Computed values

[scalar-relativistic CCSD(T)] an isolated pair of neutral I and Re atoms, lowest electronic state found, classical scattering by the repulsive part of the potential, by centre-of-mass energy (remark: not checked against measurements): σMT(E = 100 eV) = 5.90 Å², σMT(E = 300 eV) = 3.82 Å², σMT(E = 1000 eV) = 2.17 Å², σMT(E = 3000 eV) = 1.22 Å²
[RPBE ΔSCF on r2SCAN+rVV10 geometries] clean RuAl(110), surface Ru atom (bonded to H, 6 Al and 4 Ru; level with the adsorbate-free surface's top heavy atom) beside intact adsorbed AlEt3, adsorbed at an areal density of 1.00/nm² (remark: its lab check passed, but had no case like this): Ru 3d5/2 BE shift from the substrate signal = -0.04 eV
[rev-vdW-DF2] the reaction SiCl2F2* → SiCl2F* + F* on Si-terminated C49-TiSi2(021) (axes a < c < b): length of the breaking Si-F bond in the transition state = 1.69 Å, magnitude of the imaginary frequency at the transition state in the rigid-slab approximation = 90 cm-1, net atomic Bader charges summed over the adsorbate in the transition state = -0.36 e, ΔE_ZPE‡ for the forward reaction = -0.04 eV
[r²SCAN] non-crystalline InGaZnO4, Ga atom (bonded to 4 O at 1.83 to 1.86 Å), defect-free, melt-quenched sample 4 (remark: such values missed their lab check; a learned potential made the glass): ⁷¹Ga quadrupole coupling constant (C_Q) = 20.0 MHz, η (EFG) = 0.56
[PBEsol + Boltzmann transport with a constant mean free path] LuPd3 [Pm-3m], at the r2SCAN equilibrium geometry (remark: not checked against measurements): relative resistivity change in a transverse magnetic field (orbital effect, averaged over three axes, B times mean free path of 100 T nm) = 0.98 %, relative resistivity change in a transverse magnetic field (orbital effect, averaged over three axes, B times mean free path of 1000 T nm) = 27 %, orbital contribution to the longitudinal magnetoresistance at Bλ = 100 T nm, averaged over x, y and z = 0.42 %, orbital contribution to the longitudinal magnetoresistance at Bλ = 1000 T nm, averaged over x, y and z = 11 %
[r2SCAN on r2SCAN+rVV10 geometries] GaN(0001), with OH on three in four of the top Ga atoms and H2O on the rest, O atom (in ClMoO2; bonded to Mo; accepting an H bond from O; one of 2 alike) of the adsorbed product of the step O-H* + MoO2Cl2 → O-MoO2Cl* + HCl, coverage 0.95 per nm² (remark: the slab has an unscreened polarization field; the surface is metastable, as it has a lower form; the product may have lower forms): ground-state q_Bader(O) = -0.87 e, Bader charge on core-ionised O, counting the hole's positive charge = -0.57 e, increase in the adsorbate's Bader electron population with the core hole (an overestimate of the charge transfer) = 0.35
[transition-state theory on r2SCAN+rVV10] amorphous SiO2 with 4.1 OH per nm², etch step (*O)2SiF(OH) + HCl(g) → (*O)2SiClF + H2O(g) (HCl replacing OH), at a site where one Si atom starts bonded to F at 1.59, O at 1.59, O at 1.61, O at 1.63 Å, 1.45 nm² cell (remark: this method missed its lab check on barriers; one patch of a glass that a learned potential made; one site of one small amorphous model; the reference surface relaxed to a lower form; the surface is metastable, as it has a lower form): log10 r (r in s⁻¹ per free site) from the gas phase at 1 Torr, 25 °C = -6.0, log10 r (r in s⁻¹ per free site) from the gas phase at 1 Torr, 250 °C = -2.6, log10 r (r in s⁻¹ per free site) from the gas phase at 1 Torr, 600 °C = -0.7, base-10 logarithm of the forward rate constant in s⁻¹ at 25 °C, with the adsorbed state as the initial state = -1.5, base-10 logarithm of the forward rate constant in s⁻¹ at 250 °C, with the adsorbed state as the initial state = 4.0, base-10 logarithm of the forward rate constant in s⁻¹ at 600 °C, with the adsorbed state as the initial state = 6.9
[r²SCAN] GaAs, oxygen at an interstitial site: QTAIM charge of the O atom with the defect in the 0 charge state = -1.22 e, QTAIM charge of the O atom with the defect in the -2 charge state = -1.33 e
[PBEsol] w-ZnO:Mg with Mg at 50% of cation sites, -1% biaxially strained (0001) film, disorder represented by a single Zn24Mg24O48 SQS, concerted polarization flip through the flat-layered hexagonal structure (remark: not checked against measurements): ferroelectric switching barrier = 228.5 meV per formula unit, ΔE between final and initial polarization states, E_final − E_initial, with dopants kept on their original sites = -0.1 meV per formula unit
[ωB97M-V//ωB97X-D3(BJ)] the gas-phase dissociative electron attachment e⁻ + Sn(NEtMe) → Sn + NEtMe⁻ (remark: not checked against measurements; an atom's spin-orbit lowering may be too small): thermodynamic threshold (T = 0 K) = 1.86 eV
[LDA] rutile-structured TiO2 with 2 scandium substituted for titanium and 1 missing oxygen atom per 8 formula units, lowest-energy config. found, stress = 0, s.g. Imm2, ideal-rutile axes a ≤ b (remark: not checked against measurements; undoped rutile TiO2 comes out much too soft; includes local shifts around the defects): mean polar displacement Δ_Ti along a = 0.048 Å, avg. Ti polar shift ∥ b = 0.048 Å, polar displacement parallel to c averaged over titanium sites = 0.000 Å, ionic polarisation using formal charges = 6.5 μC/cm²
[r2SCAN with HSE06 band edges] hawleyite (CdS), tantalum at an interstitial site (remark: a lower state may be missing; spin-orbit coupling matters here, and is left out; less sure for a partly filled d or f shell): double donor level (+2/+1) above Ev = 1.82 eV, double donor level (+2/+1) below Ec = 0.29 eV
[scalar-relativistic LDA] isolated neutral Rh–Ba atom pair, energies in the center-of-mass system, classical scattering by the repulsive branch of the lowest state identified (remark: not checked against measurements): σMT(E = 100 eV) = 5.05 Å², σMT(E = 300 eV) = 3.44 Å², σMT(E = 1000 eV) = 1.99 Å², σMT(E = 3000 eV) = 1.08 Å²
[PBE0-D3(BJ)//ωB97X-D3(BJ)] gaseous CuCl(NH3), name: amminechlorocopper (remark: not checked against measurements; the double hybrid and the other functionals disagree): vertical IP = 8.79 eV, adiabatic IP = 8.74 eV
[r2SCAN on r2SCAN+rVV10 geometries] β-Si3N4 (0001) with surface densities of 6.0 nm⁻² for NH2 and 6.0 nm⁻² for NH, surface N atom (bonded to H and Si, and to Si of the adsorbate; donating an H bond to N; level with the adsorbate-free surface's top heavy atom) beside the adsorbed product of the step N-H* + SiH2(NEt2)2 → N-SiH2(NEt2)* + HNEt2, adsorbed at an areal density of 0.67/nm² (remark: the product may have lower forms): ground-state q_Bader(N) = -2.02 e, Bader charge on core-ionised N, counting the hole's positive charge = -1.59 e
[harmonic transition-state theory on optB88-vdW//rev-vdW-DF2] cyclo[CH(SiI3)CHCHCHCH]* → cyclo[CH(SiI2)CHCHCHCH]* + I* on the Si-terminated (10-12) surface of NbSi2 (remark: the same calculation in rev-vdW-DF2 missed its lab check on barriers; the surface itself rearranges; the barrier may be too low, as DFT didn't follow the whole path): log10(k1/s⁻¹), forward step, T = 200 °C = 8.6, log10(k1/s⁻¹), forward step, T = 300 °C = 9.4, log10(k1/s⁻¹), forward step, T = 400 °C = 10.0, reactive sticking coefficient at 300 °C (log10) = 0.0
[RPBE ΔSCF on r2SCAN+rVV10 geometries] bare Co(0001), surface Co atom (bonded to 9 Co, and to N and 3 Si of the adsorbate; level with the adsorbate-free surface's top heavy atom) beside reacted trisilylamine (split into H8NSi3 (on Co) and H (on Co)), coverage 1.19 per nm² (remark: its lab check passed, but had no case like this; other products may be lower; about the mean of a spin-split line): Co 2p3/2 BE shift from the substrate signal = -0.01 eV
[LDA] zinc blende AlN with Mg on 8.33% of the cation sites and Ti on 8.33% of the cation sites, stress-free, one quasi-random Al40Mg4Ti4N48 cell (remark: not checked against measurements): energy relative to the wurtzite-type (B4) structure = 40.7 meV per formula unit
[RPBE] an O vacancy near the interface of amorphous SiO2 on amorphous InGaZnO4 (model 2), 1.3 Å into the amorphous InGaZnO4 from interface 2, total charge 0, reaction: the O vacancy + H2 → 2 H on its cations (remark: one path at one site in one model; an end point may not be fully relaxed; more than one step, with one saddle converged; not checked against measurements): reverse activation energy = 1.21 eV
[PBEsol ΔSCF on r2SCAN+rVV10 geometries] clean TiN(100), N atom (bonded to 2 C and Ta, and to Ti of the surface; one of 3 alike) of intact adsorbed Ta(NMe2)5, adsorbed at an areal density of 0.86/nm² (remark: not checked against measurements): core-level N 1s binding-energy shift (relative to N bonded to 2 C and Ta in gaseous Ta(NMe2)5, 1.44, 1.45 and 2.03 Å from its heavy neighbours, after adding the adsorbate-free surface's work function) = -1.03 eV
[LAK on r2SCAN geometries] amorphous In-Ga-Zn oxide (In:Ga:Zn = 1:1:4), O atom (bonded to 4 Zn; 3.24 Å from the defect) at an O vacancy (charge 0; the missing O was bonded to 1 Ga and 2 Zn; nearest metals Ga at 1.5 Å, Zn at 1.7 Å, Zn at 1.7 Å, Zn at 3.4 Å and Zn at 3.4 Å) (remark: such values missed their lab check; a learned potential made the glass): ¹⁷O quadrupole coupling C_Q (eQV_zz/h) = 1.41 MHz
[transition-state theory on rev-vdW-DF2//r2SCAN+rVV10] Cu2O(100) with 5.6 bridging OH per 100 Å² (model for the native oxide on copper), methoxo(methyl)bis(methylcyclopentadienyl)hafnium adsorbed, surface cell area 1.43 nm² (remark: not checked against measurements): Arrhenius activation energy of molecular desorption at 250 °C = 0.83 eV, common logarithm of k_des in s⁻¹ for the molecularly adsorbed species leaving intact at 150 °C = 9.6, common logarithm of k_des in s⁻¹ for the molecularly adsorbed species leaving intact at 250 °C = 11.6, common logarithm of k_des in s⁻¹ for the molecularly adsorbed species leaving intact at 350 °C = 12.8
[rev-vdW-DF2//r2SCAN+rVV10] Ru(0001) precovered with one monolayer of H in threefold fcc hollows, reaction H2 → H* + H*, surface cell area 1.01 nm² (remark: r2SCAN+rVV10 missed its lab check on barriers): activation barrier from the adsorbed state = 0.85 eV, ETS relative to the separated reactants = 0.80 eV
[RPBE//rev-vdW-DF2] loss of one O atom from adsorbed HCO to the surface, forming CH* and O*, on Al-terminated CuAl2(001) (θ phase): ETS − EIS, with the adsorbed reactant as initial state = 0.68 eV